zirconium nitride ZrN (Fm$\bar{3}$m), under a constant hydrostatic tension of 2 GPa, in tension along [111], other stresses relaxed, stress and strain counted from the hydrostatic state by DFT-r2SCAN => interatomic distance of the most elongated Zr-N neighbor pair at 0% strain in tension 2.299 angstrom, interatomic distance of the most elongated Zr-N neighbor pair at 1% strain in tension 2.302 angstrom, interatomic distance of the most elongated Zr-N neighbor pair at 2.5% strain in tension 2.308 angstrom, interatomic distance of the most elongated Zr-N neighbor pair at 5% strain in tension 2.318 angstrom, interatomic distance of the most elongated Zr-N neighbor pair at 7.5% strain in tension 2.330 angstrom, interatomic distance of the most elongated Zr-N neighbor pair at 10% strain in tension 2.344 angstrom